Simulation summary

Crystal; Space group; System; Functional; Theoretical band gap [eV]
TaNbRe2Si8; P-1; -; PBEsol; 0.00
La3Pb7; Cmmm; (100) surface, 9.5 Å film; PBE; 0.00